[PET-OMAD-S (machine-learned potential)] tetragonal Mg4TiPt5 intermetallic in No. 123: volume = 15 Å³/atom
[EAM (force field)] orthorhombic Au5CuNi3 intermetallic in No. 42: volume = 15 Å³/atom